With r2SCAN, we obtain for hafnium zirconium molybdenum nitride (HfZrMo4N6) (space group P312) (+1% (0001) biaxial strain) a perpendicular strain ε⊥ along the (0001) normal of -0.521 %.

Calculations on In4SbAs3 (space group P3m1) (-1.6% biaxial strain in the (0001) plane) with PBEsol yield a perpendicular strain ε⊥ along the (0001) normal of 0.958 %.

With PBEsol, we obtain for scandium indium nitride (ScInN2) (space group R-3m) (+2.4% (0001) biaxial strain) a perpendicular strain ε⊥ along the (0001) normal of -1.357 %.

Calculations on ScLaBiFeO6 (space group R3) (+0.8% biaxial strain in the (0001) plane) with PBEsol yield a perpendicular strain ε⊥ along the (0001) normal of -0.885 %.

With PBEsol, we obtain for Cu3Se2Te (space group P3m1) (+3% biaxial strain in the (0001) plane) (remark: doubtful) a perpendicular strain ε⊥ along the (0001) normal of -1.677 %.

With PBE+D3(BJ), we obtain for Mo4S3Se5 (space group P3m1) (-0.8% (0001) biaxial strain) a perpendicular strain ε⊥ along the (0001) normal of 0.299 %.

Calculations on GeSi3 (space group R3m) (-1.5% (0001) biaxial strain) with PBE yield a perpendicular strain ε⊥ along the (0001) normal of 0.615 %.

Calculations on gallium aluminum oxide (GaAlO3) (space group R3c) (-0.8% (0001) biaxial strain) with PBE yield a perpendicular strain ε⊥ along the (0001) normal of 0.475 %.

Calculations on Pb2Si3C4Ge (space group P3m1) (+1.5% (0001) biaxial strain) with rev-vdW-DF2 yield a perpendicular strain ε⊥ along the (0001) normal of -0.135 %.

With PBE, we obtain for ruthenium iridium oxide (RuIr3O8) (space group R-3) (-1.6% (0001) biaxial strain) a perpendicular strain ε⊥ along the (0001) normal of 1.161 %.

With PBEsol, we obtain for GaAl6As5Sb2 (space group R3m) (+1.6% biaxial strain in the (0001) plane) a perpendicular strain ε⊥ along the (0001) normal of -0.834 %.

With PBEsol, we obtain for chromium molybdenum nitride (CrMoN2) (space group P63/mmc) (+1.2% (0001) biaxial strain) a perpendicular strain ε⊥ along the (0001) normal of -0.673 %.

With PBEsol, we obtain for intermetallic ThNi5 (space group P6/mmm) (+1.5% (0001) biaxial strain) a perpendicular strain ε⊥ along the (0001) normal of -1.106 %.

With PBE+D3(BJ), we obtain for Bi3SbTe6 (space group R3m) (-1% (0001) biaxial strain) a perpendicular strain ε⊥ along the (0001) normal of 1.087 %.

Calculations on V2Sn3S8Se2 (space group P3m1) (-1.5% (0001) biaxial strain) with PBE+D3(BJ) yield a perpendicular strain ε⊥ along the (0001) normal of 1.630 %.

With PBEsol, we obtain for Sc2YN3 (space group P-3m1) (-1% biaxial strain in the (0001) plane) a perpendicular strain ε⊥ along the (0001) normal of 0.481 %.